r2SCAN ΔSCF on r2SCAN+rVV10 geometries predicts that an N atom (bonded to 2 C and Al) of intact adsorbed Al(NMe2)3 on α-cristobalite SiO2(101) with 4.9 single silanols per nm² (coverage 0.61 per nm²) (remark: not checked against measurements; at best metastable, as a reacted form is lower) has a N 1s BE shift referenced to N with 2 C and one Al as bonded neighbours in Al(NMe2)3 vapour of -0.20 eV, an initial-state part of the N 1s shift (relative to N bonded to 2 C and Al in gaseous Al(NMe2)3) of 0.28 eV and a final-state (screening) part of the N 1s shift (relative to N bonded to 2 C and Al in gaseous Al(NMe2)3) of -0.48 eV. HISS gives H_i defect in amorphous In-Ga oxide, cation ratio In:Ga = 1:1 (remark: a learned potential made the glass; not checked against measurements) a site-to-site standard deviation of the minimum single-hop proton migration barrier to another O, q = +1 of 0.31 eV. RPBE ΔSCF on r2SCAN+rVV10 geometries predicts that a surface Ir atom (bonded to 9 Ir, and to C of the adsorbate; 1.1 Å below the adsorbate-free surface's top heavy atom; one of 2 alike) beside reacted W(CO)6 (split into C4O4W (on Ir and O) and 2 × CO (on Ir)) on Ir(111), with a quarter layer of O in fcc hollows (2×2) (coverage 0.98 per nm²) (remark: its lab check passed, but had no case like this; other products may be lower) has an Ir 4f7/2 core-level binding energy relative to EF (calibrated against one experimental peak) of 60.98 eV and a ΔEB(Ir 4f7/2) relative to the substrate line of 0.17 eV. harmonic transition-state theory on rev-vdW-DF2 predicts that *CH₃CH(C)CH₃ → *CH₃C(C)CH₃ + *H on the Al/Ni-terminated NiAl(110) facet (remark: this method missed its lab check on barriers) has a log₁₀ of the forward rate constant kf (s⁻¹) at 200 °C of 6.4, a log₁₀ of the forward rate constant kf (s⁻¹) at 300 °C of 7.6, a log₁₀ of the forward rate constant kf (s⁻¹) at 400 °C of 8.5 and a log10 of the reverse rate constant in s⁻¹ at 300 °C, per site at unit coverages of 6.1. r2SCAN+rVV10 gives polar orthorhombic (Pca21) Hf0.5Zr0.5O2 with Y on 6.25% of the cation sites and compensating vacancies on 1.56% of the O sites ((111) film at +2% biaxial strain, one quasi-random Hf15Zr15Y2O63 cell) (remark: not checked against measurements) a mean static dielectric constant at fixed strain of 26.1, an out-of-plane static dielectric constant at fixed strain of 24.7, an average high-frequency dielectric constant ε∞ of 4.81, a long-axis (a) static dielectric constant, strain-clamped of 21.2, a static dielectric tensor component ε22 at constant strain of 27.2 and a static dielectric constant along the polar c axis at fixed strain of 30.0. LAK + Boltzmann transport with a constant mean free path gives potarite (PdHg) (space group P4/mmm) (r2SCAN structure) (remark: the same calculation in r2SCAN missed its lab check) a Hall carrier concentration nH at 295 K (from the magnitude of the mean RH) of 20.4 ×10²² cm⁻³ and a Hall mobility at 295 K normalized to a 1 nm mean free path of 0.242 cm² V⁻¹ s⁻¹. B2GP-PLYP-D3(BJ)//ωB97X-D3(BJ) gives the gas-phase dissociative ionization e⁻ + ZnH(OEt) → Zn(OEt)⁺ + H + 2 e⁻ (remark: not checked against measurements) a thermochemical threshold at 0 K of 11.53 eV. HSE06 on r2SCAN geometries predicts that yttrium interstitial in methylated silica glass (SiCOH) with two methyls per three silicon atoms (charge +2, Fermi level at mid-gap, mean over cells' lowest sites) (remark: not checked against measurements; the glass is a bond-switching model) has an incorporation energy relative to an isolated Y atom of -3.38 eV. r2SCAN-D4//ωB97X-D3(BJ) gives the gas-phase dissociation ScMe2(OH) → ScMe(OH) + CH3 (remark: not checked against measurements) a dissociation energy at 0 K of 2.70 eV. r2SCAN+rVV10 gives Sr-doped m-Hf₀.₅Zr₀.₅O₂ (P21/c), 3.12 cat% Sr, with 1.56% compensating O vacancies (clamped to the polar phase's (001) plane at +3% biaxial strain, in its own lowest orientation, one quasi-random Zr16Hf15SrO63 cell) a mean Z* of Sr of 2.66 e, a mean Z* of Hf of 5.15 e, a mean Z* of Zr of 5.21 e and a mean Z* of O of -2.59 e. ωB97M-V//ωB97X-D3(BJ) predicts that the pre-reaction complex of the gas-phase oxidative addition MoBr₄ + SiH₄ → MoH(SiH₃)Br₄ (triplet) (remark: not checked against measurements) has an enthalpy relative to the separated reactants at 298 K of -5.8 kJ mol⁻¹. scalar-relativistic r2SCAN gives an isolated pair of neutral Ti and Cr atoms (lowest electronic state found) an E(HOMO) at a distance of 1.8 Å of -3.65 eV. ωB97M-V//ωB97X-D3(BJ) gives SiF₃OSiF₂⁻ formation by gas-phase elimination of atomic F from (SiF₃)₂O⁻ (parent molecule: hexafluorodisiloxane) (remark: not checked against measurements; the ion is at best metastable) a fragmentation energy at 0 K of 4.09 eV. ωB97M-V/SMD//B3LYP-D4 predicts that the aqueous cleavage of the Si-Si bond of Si(OH)-Si at a corner of a ten-atom cage cut from silicon and capped with H, as on a (111) face (a cluster model of silicon) by F⁻ (3 further explicit waters, etchant at 1 mol/L, associative path) (remark: this method missed its lab check) has an E_elec(RC) rel. to isolated reactants of -48.7 kJ mol⁻¹, an electronic energy of TS1 (Si–F bond formation) relative to the isolated reactants of -31.2 kJ mol⁻¹, an electronic energy change from the separated reactants to the first intermediate (adduct) of -40.9 kJ mol⁻¹, an INT2 electronic energy relative to infinitely separated reactants (bond broken, new substituent on the central atom) of -20.9 kJ mol⁻¹, an electronic energy of the hydrogen-transfer transition state (TS3) referenced to the infinitely separated reactants of 8.9 kJ mol⁻¹ and an electronic energy of the post-reactive complex measured from the reactants at infinite separation of -100.0 kJ mol⁻¹. ωB97M-V//ωB97X-D3(BJ) predicts that the gas-phase ligand-exchange reaction SiF₄ + AlH(CH₃)₂ → SiHF₃ + Al(CH₃)₂F (remark: not checked against measurements) has a ΔHr(T = 298 K) of -52.8 kJ mol⁻¹, a Gibbs free energy of reaction at 100 °C and 1 bar of -59.4 kJ mol⁻¹, a Gibbs free energy of reaction at 200 °C and 1 bar of -61.0 kJ mol⁻¹, a Gibbs free energy of reaction at 300 °C and 1 bar of -62.5 kJ mol⁻¹ and a Gibbs free energy of reaction at 400 °C and 1 bar of -64.1 kJ mol⁻¹. ωB97X-D3(BJ) gives gaseous P2H4⁻ (doublet, anion of: diphosphane) (remark: the ion is at best metastable) an E_ZPE of 0.851 eV, a lowest vibrational frequency in the harmonic approximation of 54 cm-1 and an ω_max (harmonic) of 2404 cm-1. RPBE predicts that Mg at the Σ9 (111)/(-1-15)[1-10] ATGB of fcc Cu (one solute atom per 1.00 nm²) (remark: only its sign in r2SCAN was checked against measurements) has a Rice-Wang embrittlement energy per solute atom, signed negative for embrittlers and positive for cohesion enhancers, solute at its lowest-energy site on either fracture surface of -0.12 eV. HSE06 on r2SCAN geometries predicts that an O atom (bonded to 2 In and 2 Zn; 3.19 Å from the defect) at an O vacancy holding one H (charge +1; as H on metal; the missing O was bonded to 1 In, 1 Ga and 2 Zn; nearest metals In at 2.0 Å, Zn at 2.3 Å, Zn at 2.4 Å, Ga at 2.7 Å and Zn at 3.5 Å) in amorphous In-Ga-Zn-O (In:Ga:Zn = 1:1:2) (remark: such values missed their lab check; a learned potential made the glass; includes a lasting rearrangement of the glass) has a ¹⁷O quadrupolar coupling constant C_Q of -3.22 MHz. ωB97M-V//ωB97X-D3(BJ) gives the gas-phase dissociative ionization e⁻ + i-C4H10 → iBu + H⁺ + 2 e⁻ (parent molecule: isobutane) a thermochemical threshold at 0 K of 17.76 eV. harmonic transition-state theory on RPBE//rev-vdW-DF2 gives *CH₃CH(CH₃)CH₃ → *CH₃C(CH₃)CH₃ + *H on the N/Ti-terminated TiN(100) facet (remark: the reactant is unbound in this method, so this means little) a log₁₀ of the forward rate constant kf (s⁻¹) at 200 °C of -8.8, a log₁₀ of the forward rate constant kf (s⁻¹) at 300 °C of -5.3 and a log₁₀ of the forward rate constant kf (s⁻¹) at 400 °C of -2.8. r2SCAN+rVV10 gives a Hf atom (in C6H16HfN2; bonded to 2 N, and to 3 O of the surface) of the adsorbed product of the step O-H* + O-Hf(NEtMe)3* → (O)2Hf(NEtMe)2* + HNEtMe (earlier: Hf(NEtMe)4 binds at O-H and loses NEtMe as HNEtMe) on hydroxyl-terminated α-Al₂O₃(0001) at a bridging OH coverage of 15.3 nm⁻² (coverage 0.73 per nm²) (remark: the product may have lower forms) a distance from Hf to its nearest bonded N neighbour of 2.11 Å, a max. Hf-N bond distance of 2.13 Å, a shortest Hf(adsorbate)–O(surface) bond length of 1.92 Å, a Hf-O bond length to surface (max) of 2.29 Å and a height relative to the topmost heavy atom of the surface before adsorption of 1.1 Å. r2SCAN-D4//ωB97X-D3(BJ) predicts that the gas-phase dissociative electron attachment e⁻ + P(NCO)3 → P(NCO)2 + NCO⁻ (remark: not checked against measurements) has a thermochemical threshold at 0 K of 0.10 eV. harmonic transition-state theory on optB88-vdW//rev-vdW-DF2 predicts that RuH₂(PF₃)₃* dissociation to RuH₂(PF₃)₂* + PF₃* on RuAl(100)-Al (remark: the same calculation in rev-vdW-DF2 missed its lab check on barriers; an adsorbate has partly split) has a log10 of the reverse rate constant in s⁻¹ at 300 °C, per site at unit coverages of -13.0. CCSD(T)//ωB97X-D3(BJ) predicts that the gas-phase dissociative ionization e⁻ + TiF(NMe2) → TiF + NMe2⁺ + 2 e⁻ (remark: not checked against measurements; a ground state's spin is unsure; the ion is taken intact, though it has a lower isomer) has a thermochemical threshold at 0 K of 12.73 eV.